Calculated properties

Within DFT (PBEsol), GaLiCl₃Br (space group P1, triclinic) is found to have an average volume per atom of 28.4 Å^3/atom.
Ag2HfSO6 (space group Fm-3m) (at 2.5 GPa) was studied in r2SCANh, where its average volume per atom equals 10.2 Å^3/atom.
Within r2SCAN+D3(BJ)-ATM, MoZrSi₂C₄ (space group P3m1, trigonal) (P3m1 ordering, 20% unlike pairs) is found to have an average volume per atom of 12.3 Å^3/atom.
Within MACE-MPA-0 (machine-learned potential), Fe₃Mo (space group Pm-3m, cubic) is found to have an average volume per atom of 11.6 Å^3/atom.